tetragonal neodymium orthovanadate; DFT (r2SCAN) (remark: 4f moments left out); magnetization M: 0.00 Bohr magnetons per atom
LiW2O6 (Immm); DFT (r2SCAN); incompressibility: 127 GPa
Ba16TaP7O24N8 (Cm); r2SCANh; cell volume per atom: 16.4 Å^3/atom
Fe4AlSi3 (R3); DFT (r2SCAN); enthalpy of formation: -0.26 eV atom⁻¹